- AgNi<sub>5</sub>Te<sub>8</sub> (silver nickel telluride) (F-43m, #216): r²SCAN electrons per atom (filled shells, Te 5p) 4.3, band centre from the Fermi level (filled shells, Te 5p) -3.72 eV
- KNbWO<sub>6</sub> (potassium niobium tungsten oxide) (Ima2, #46): r²SCAN electrons per atom (filled shells, K 3p) 6.0, band centre from the valence band top (filled shells, K 3p) -11.54 eV, electrons per atom (filled shells, Nb 4d) 2.5, band centre from the valence band top (filled shells, Nb 4d) -3.27 eV, electrons per atom (filled shells, W 5d) 3.0, band centre from the valence band top (filled shells, W 5d) -3.97 eV
- Cs<sub>5</sub>BiO<sub>4</sub>F<sub>2</sub> (Amm2, #38): r2SCAN+rVV10 electrons per atom (filled shells, Cs 5p) 5.9, band centre from the valence band top (filled shells, Cs 5p) -6.61 eV, electrons per atom (filled shells, Bi 6s) 1.0, band centre from the valence band top (filled shells, Bi 6s) -7.61 eV, electrons per atom (filled shells, Bi 6p) 1.3, band centre from the valence band top (filled shells, Bi 6p) -2.38 eV
- C<sub>30</sub>H<sub>28</sub>Cu<sub>2</sub>N<sub>6</sub>O<sub>12</sub> (P-1, #2): r2SCAN+rVV10 electrons per atom (filled shells, N 2p) 3.7, band centre from the valence band top (filled shells, N 2p) -5.84 eV, electrons per atom (filled shells, H 1s) 0.6, band centre from the valence band top (filled shells, H 1s) -6.69 eV, electrons per atom (filled shells, Cu 3d) 9.3, band centre from the valence band top (filled shells, Cu 3d) -1.96 eV
- intermetallic NiPtAl (I4mm, #107): r²SCAN electrons per atom (filled shells, Ni 3d) 9.0, band centre from the Fermi level (filled shells, Ni 3d) -1.70 eV, electrons per atom (filled shells, Pt 5d) 9.1, band centre from the Fermi level (filled shells, Pt 5d) -3.99 eV, electrons per atom (filled shells, Al 3p) 2.3, band centre from the Fermi level (filled shells, Al 3p) -4.84 eV
- Ba<sub>2</sub>Ag<sub>4</sub>Ga<sub>3</sub>Ge (barium silver gallium germanide) (P-4m2, #115): r²SCAN electrons per atom (filled shells, Ga 4p) 2.5, band centre from the Fermi level (filled shells, Ga 4p) -2.22 eV, electrons per atom (filled shells, Ge 4s) 1.7, band centre from the Fermi level (filled shells, Ge 4s) -8.07 eV, electrons per atom (filled shells, Ge 4p) 3.2, band centre from the Fermi level (filled shells, Ge 4p) -2.26 eV
- TlHgScF6 (P312): r²SCAN electrons per atom (filled shells, Tl 6s) 1.9, band centre from the valence band top (filled shells, Tl 6s) -1.43 eV, electrons per atom (filled shells, Tl 6p) 0.3, band centre from the valence band top (filled shells, Tl 6p) -2.94 eV, electrons per atom (filled shells, Hg 5d) 9.9, band centre from the valence band top (filled shells, Hg 5d) -4.23 eV
- CaV<sub>2</sub>O<sub>6</sub> (calcium metavanadate) (C2/m, #12): r²SCAN electrons per atom (filled shells, V 3d) 2.9, band centre from the valence band top (filled shells, V 3d) -2.93 eV, electrons per atom (filled shells, O 2p) 4.8, band centre from the valence band top (filled shells, O 2p) -1.91 eV
- LaNi12 (I4/mmm): r²SCAN electrons per atom (filled shells, La 5d) 2.6, band centre from the Fermi level (filled shells, La 5d) -3.12 eV, electrons per atom (filled shells, La 4f) 0.3, band centre from the Fermi level (filled shells, La 4f) -2.03 eV, electrons per atom (filled shells, Ni 3d) 8.8, band centre from the Fermi level (filled shells, Ni 3d) -2.22 eV
- intermetallic Yb<sub>3</sub>CoSn<sub>6</sub> (Cmcm, #63): r²SCAN electrons per atom (filled shells, Yb 5d) 2.0, band centre from the Fermi level (filled shells, Yb 5d) -3.40 eV, electrons per atom (filled shells, Yb 4f) 13.7, band centre from the Fermi level (filled shells, Yb 4f) -0.34 eV, electrons per atom (filled shells, Co 3d) 8.0, band centre from the Fermi level (filled shells, Co 3d) -1.63 eV
- Rb<sub>2</sub>KGdCl<sub>6</sub> (rubidium potassium gadolinium chloride) (Fm-3m, #225): r2SCAN+rVV10 electrons per atom (filled shells, Rb 4p) 6.0, band centre from the valence band top (filled shells, Rb 4p) -9.01 eV, electrons per atom (filled shells, K 3p) 6.0, band centre from the valence band top (filled shells, K 3p) -10.49 eV, electrons per atom (filled shells, Gd 5d) 1.7, electrons per atom (filled shells, Gd 4f) 7.1
- monoclinic Ba₄SbAsCl₂ (No. 10): r2SCAN+rVV10 electrons per atom (filled shells, Ba 5p) 6.0, band centre from the valence band top (filled shells, Ba 5p) -13.26 eV, electrons per atom (filled shells, Sb 5s) 1.8, band centre from the valence band top (filled shells, Sb 5s) -7.36 eV, electrons per atom (filled shells, Sb 5p) 5.0, band centre from the valence band top (filled shells, Sb 5p) -0.54 eV
- intermetallic BaPd<sub>3</sub>In<sub>2</sub> (P6/mmm, #191): r²SCAN electrons per atom (filled shells, In 5p) 2.2, band centre from the Fermi level (filled shells, In 5p) -2.88 eV
- La2Mg4NiIr (Amm2): r²SCAN electrons per atom (filled shells, Ir 5d) 8.5, band centre from the Fermi level (filled shells, Ir 5d) -2.36 eV
- K<sub>5</sub>Y<sub>2</sub>Si<sub>4</sub>O<sub>13</sub>F (P2<sub>1</sub>/m, #11): r²SCAN electrons per atom (filled shells, K 3p) 6.0, band centre from the valence band top (filled shells, K 3p) -11.86 eV, electrons per atom (filled shells, Y 4d) 1.2, band centre from the valence band top (filled shells, Y 4d) -2.73 eV, electrons per atom (filled shells, Si 3p) 0.9, band centre from the valence band top (filled shells, Si 3p) -3.92 eV
- monoclinic LiTl₂USe₄ (No. 10): r2SCAN+rVV10 electrons per atom (filled shells, Se 4p) 4.4, band centre from the valence band top (filled shells, Se 4p) -2.00 eV
- La<sub>4</sub>Co<sub>3</sub>CrO<sub>12</sub> (lanthanum cobalt chromium oxide) (P-1, #2): r2SCAN+U electrons per atom (filled shells, Cr 3d) 4.1, band centre from the valence band top (filled shells, Cr 3d) -2.38 eV, electrons per atom (filled shells, O 2p) 4.9, band centre from the valence band top (filled shells, O 2p) -3.13 eV
- Ho<sub>4</sub>Rh<sub>7</sub>Ge<sub>6</sub> (holmium rhodium germanide) (Im-3m, #229): r²SCAN electrons per atom (filled shells, Ho 5d) 2.1, band centre from the Fermi level (filled shells, Ho 5d) -3.12 eV, electrons per atom (filled shells, Rh 4d) 8.3, band centre from the Fermi level (filled shells, Rh 4d) -2.71 eV, electrons per atom (filled shells, Ge 4s) 1.3, band centre from the Fermi level (filled shells, Ge 4s) -9.13 eV
- Sr<sub>6</sub>Au<sub>2</sub>S (strontium gold sulfide) (Pnnm, #58): r²SCAN electrons per atom (filled shells, Au 5d) 9.9, band centre from the Fermi level (filled shells, Au 5d) -4.87 eV, electrons per atom (filled shells, S 3p) 5.5, band centre from the Fermi level (filled shells, S 3p) -4.00 eV
- Sr<sub>3</sub>TeS<sub>2</sub> (P-3m1, #164): r2SCAN+rVV10 electrons per atom (filled shells, Te 5s) 1.8, band centre from the valence band top (filled shells, Te 5s) -9.73 eV, electrons per atom (filled shells, Te 5p) 5.4, band centre from the valence band top (filled shells, Te 5p) -1.28 eV, electrons per atom (filled shells, S 3p) 5.4, band centre from the valence band top (filled shells, S 3p) -2.13 eV
- half-Heusler MnAuSb: r²SCAN electrons per atom (filled shells, Sb 5p) 3.8, band centre from the Fermi level (filled shells, Sb 5p) -3.38 eV
- Mn5Fe5C4 (P1): r²SCAN electrons per atom (filled shells, Mn 3d) 5.7, band centre from the Fermi level (filled shells, Mn 3d) -2.51 eV, electrons per atom (filled shells, Fe 3d) 6.6, band centre from the Fermi level (filled shells, Fe 3d) -2.88 eV, electrons per atom (filled shells, C 2p) 3.5, band centre from the Fermi level (filled shells, C 2p) -5.35 eV
- intermetallic MnAl<sub>5</sub> (P6<sub>3</sub>22, #182): r²SCAN electrons per atom (filled shells, Mn 3d) 5.9, band centre from the Fermi level (filled shells, Mn 3d) -2.46 eV, electrons per atom (filled shells, Al 3p) 2.2, band centre from the Fermi level (filled shells, Al 3p) -4.48 eV
- C<sub>4</sub>H<sub>8</sub>Br<sub>4</sub>STe (P-1, #2): r2SCAN+rVV10 electrons per atom (filled shells, S 3p) 4.1, electrons per atom (filled shells, Br 4p) 5.3, band centre from the valence band top (filled shells, Br 4p) -1.87 eV
- Fe<sub>3</sub>N (triiron nitride) (C222<sub>1</sub>, #20): r²SCAN electrons per atom (filled shells, Fe 3d) 6.6, band centre from the Fermi level (filled shells, Fe 3d) -3.14 eV, electrons per atom (filled shells, N 2p) 4.4, band centre from the Fermi level (filled shells, N 2p) -6.86 eV
- Ti2Ru3Sn (P4/mmm): r²SCAN electrons per atom (filled shells, Sn 5p) 2.6, band centre from the Fermi level (filled shells, Sn 5p) -5.00 eV
- LaPd7Bi2 (I4/mmm): r²SCAN electrons per atom (filled shells, La 5d) 2.2, band centre from the Fermi level (filled shells, La 5d) -3.19 eV, electrons per atom (filled shells, La 4f) 0.3, band centre from the Fermi level (filled shells, La 4f) -2.78 eV, electrons per atom (filled shells, Pd 4d) 9.3, band centre from the Fermi level (filled shells, Pd 4d) -2.98 eV
- Pb<sub>2</sub>ScInS<sub>5</sub> (lead scandium indium sulfide) (Cmc2<sub>1</sub>, #36): r²SCAN electrons per atom (filled shells, In 5p) 1.6, electrons per atom (filled shells, S 3p) 4.7, band centre from the valence band top (filled shells, S 3p) -2.17 eV
- La<sub>2</sub>Ni<sub>3</sub>RuAs<sub>4</sub> (lanthanum nickel ruthenium arsenide) (P-4m2, #115): r²SCAN electrons per atom (filled shells, La 5d) 2.3, electrons per atom (filled shells, La 4f) 0.2, band centre from the Fermi level (filled shells, La 4f) -2.04 eV, electrons per atom (filled shells, Ni 3d) 8.9, band centre from the Fermi level (filled shells, Ni 3d) -2.28 eV, electrons per atom (filled shells, Ru 4d) 7.4
- VCu4ZnAl2 (P4/mmm): r²SCAN electrons per atom (filled shells, V 3d) 4.0, band centre from the Fermi level (filled shells, V 3d) -1.86 eV, electrons per atom (filled shells, Cu 3d) 9.7, band centre from the Fermi level (filled shells, Cu 3d) -3.81 eV, electrons per atom (filled shells, Zn 3d) 10, band centre from the Fermi level (filled shells, Zn 3d) -8.01 eV
- Cu<sub>2</sub>ZnAsS<sub>4</sub> (I-42m, #121): r²SCAN electrons per atom (filled shells, As 4p) 2.6, electrons per atom (filled shells, S 3p) 4.8, band centre from the Fermi level (filled shells, S 3p) -4.27 eV
- intermetallic SrCu<sub>2</sub>Al<sub>3</sub> (Cmcm, #63): r²SCAN electrons per atom (filled shells, Cu 3d) 9.7, band centre from the Fermi level (filled shells, Cu 3d) -3.84 eV, electrons per atom (filled shells, Al 3p) 2.7, band centre from the Fermi level (filled shells, Al 3p) -3.10 eV